First-principles data

[DFT (r2SCAN)] ordered Hg0.75Zn0.25S in I-42m: hydrogenic donor ionization energy E_D = 1.8 meV, orbit radius of a donor electron in the hydrogenic model = 199.7 Å, total (electronic + ionic) dielectric constant ε_0 for screening of a point charge = 19.7
[r2SCAN+rVV10] Mg4Sc5In3S16 in P1, (001)-oriented surface: surface energy γ = 0.78 J/m2
[DFT (r2SCAN)] CsB4O6 in P-3: shear modulus G = 19 GPa, elastic modulus (E) = 48 GPa
[PBE0] YBiO2Cl2 in Pmm2: volume = 19.5 Å³/atom